Simulation summary

Within DFT-PBEsol, Cu3Ta2O8 (P-1) is found to have a density of 7.57 g/cm³ and an energy above competing phases of 78 meV/atom.

Within band alignment in G0W0 (on r2SCAN's bands), the (0001) surface of Tl2HoInS4 (R-3m) (against: TiO2) (remark: 4f levels left out) is found to have a barrier for holes from rutile TiO2 by G0W0 of -3.48 eV and a limiting barrier from rutile TiO2 by G0W0 of -3.48 eV.

Na2Ba2O3 (R-3m) was studied in r2SCAN+rVV10, where its shear modulus equals 37 GPa and its Young's modulus equals 94 GPa.

Within DFT-PBEsol, Bi12TeO20 (I23) is found to have a net magnetic moment of 0.00 μB per atom.

KCuSi4O9 (C2/m) was studied in DFT (r2SCAN), where its formation energy equals -2.64 eV per atom.

Within DFT (r2SCAN), BaAg(SO4)2 (C2/m) is found to have a formation energy of -1.69 eV per atom.

Within DD-r2SCANH with spin-orbit coupling, GeOsS (Pmn21) is found to have an excess of the least direct gap over the band gap by DD-r2SCANH of 0.22 eV.

Within DFT (r2SCAN), Zr(CO3)(OH)2 (P2_1) is found to have a shear modulus of 46 GPa and a Young's modulus of 118 GPa.

the MgZn2TeSe2 (110) surface (Cmc2_1) was studied in r2SCAN+rVV10, where its surface energy equals 0.47 J/m².

Cs3Ca2F7 (I4/mmm) was studied in r2SCAN+rVV10, where its formation energy equals -3.44 eV per atom.

the CaGeN2 (110) surface (I-42d) was studied in DFT (r2SCAN), where its semilocal ionisation energy equals 4.58 eV and its semilocal electron affinity equals 1.17 eV.

Within hybrid DFT (HSE06), CaAs2O6 (C2/c) is found to have a calculated band gap of 5.28 eV.

Within DFT (r2SCAN), GdRuO4 (C2/c) is found to have a bulk modulus of 164 GPa.

LiCo34BO36 (Pm) was studied in r2SCAN+U, where its shear modulus equals 36 GPa and its Young's modulus equals 100 GPa.

the Tl5Ir3O14 (11-23) surface (R-3m) was studied in DFT (r2SCAN), where its surface energy equals 1.16 J/m².

Within DFT (r2SCAN), the La4Al3O10 (001) surface (I4/mmm) is found to have a surface energy of 0.94 J/m².